DFT results

amorphous-phase MgSiO3, reaction Mg-O + H2O → Mg-OH + H-O of one molecule with one Mg-O bond, at one 2.35 Å bond picked as typical, with the attacked Mg bonded to 6 O, and the leaving O to 1 Si and 3 Mg at angles of 79°, 113° and 126° to the bond, in the product by r2SCAN+rVV10 (remark: a learned potential made the glass; other bonds change too; the molecule falls apart with no barrier) -> r(Mg_attacked–O_leaving) 3.08 Å, distance of the molecule's oxygen atom from the attacked magnesium atom 2.11 Å, distance d(O–H) between the molecule's O and the H being transferred 1.36 Å, distance between the leaving O and the transferred H 1.07 Å
amorphous-phase CaMgSi2O6, reaction Mg-O + H2O → Mg-OH + H-O of one molecule with one Mg-O bond, at one 2.02 Å bond picked for a low transition state and for a low product, with the attacked Mg bonded to 5 O, and the leaving O to 1 Si, 1 Mg and 1 Ca at angles of 88° and 118° to the bond, with the molecule beside it, before it reacts by r2SCAN+rVV10 (remark: a learned potential made the glass; other bonds change too) -> r(Mg_attacked–O_leaving) 2.09 Å, distance of the molecule's oxygen atom from the attacked magnesium atom 2.83 Å, distance d(O–H) between the molecule's O and the H being transferred 0.99 Å, distance between the leaving O and the transferred H 1.79 Å